Simulation summary

rhombohedral ordered Cd0.2Zn0.8S0.8Te0.2(11-20) surface (R3m), 8.0 Å thick film / PET-OMAD-S+D3(BJ) (machine-learned potential) / surface energy: 0.58 J/m2
MnP-type PtGe(001) surface (Pnma), 12.1 Å thick film / DFT (LDA) / surface energy: 1.50 J/m2